Calculated properties

[DFT-r2SCAN] Mg6AuSn (space group P4/mmm): elastic constant (C11) = 87.9 GPa, elastic constant (C12) = 34.3 GPa, elastic constant (C13) = 40.5 GPa, elastic constant (C33) = 86.0 GPa, elastic constant (C44) = 28.2 GPa, elastic constant (C66) = 29.9 GPa
[r2SCAN+rVV10 shifted to the HSE06 gap] FrHCl6 (space group C2/m): refractive index at long wavelengths = 1.81, electronic permittivity = 3.28, refractive index at 589 nm = 1.87, birefringence at long wavelengths = 0.598, birefringence at 589 nm = 0.704, onset of direct absorption at 1 per μm = 3.85 eV
[DFT-r2SCAN] PdNb3S6 (space group R-3): states at the Fermi level = 0.73 per eV per atom
[DFT-r2SCAN] TiPd5Ge (space group P4/mmm): electrons per atom (filled shells, Ti 3d) = 2.6, band centre from the Fermi level (filled shells, Ti 3d) = -3.11 eV, electrons per atom (filled shells, Pd 4d) = 9.3, band centre from the Fermi level (filled shells, Pd 4d) = -3.84 eV, electrons per atom (filled shells, Ge 4s) = 1.4, band centre from the Fermi level (filled shells, Ge 4s) = -9.91 eV
[DFT-r2SCAN] Sc2In2S (space group R-3m): volume = 22.6 Å³ per atom
[r2SCAN+rVV10 shifted to the HSE06 gap] C4H2Cl2N4O3 (space group P2_1/c): refractive index at long wavelengths = 1.80, electronic permittivity = 3.24, refractive index at 589 nm = 1.85, birefringence at long wavelengths = 0.326, birefringence at 589 nm = 0.366, Abbe number = 22
[DFT-r2SCAN] Ta8Al7 (space group P4_2/mnm): plasma frequency = 2.11 eV, rms Fermi velocity = 2.12 ×10⁵ m/s, resistivity times mean free path = 26.4 ×10⁻¹⁶ Ω m², lowest plasma frequency = 2.06 eV, highest plasma frequency = 2.22 eV, resistivity times mean free path along best axis = 24.6 ×10⁻¹⁶ Ω m²
[r2SCAN+U] Ca3Fe2Re2O12 (space group P1): electron density of states mass = 6.4 m_e, effective density of conduction states at 300 K = 4.1e+20 per cm³, distance to the next conduction band of its spin = 0.02 eV, hole mass = 8.4 m_e, hole density of states mass = 9.3 m_e, effective density of valence states at 300 K = 7.1e+20 per cm³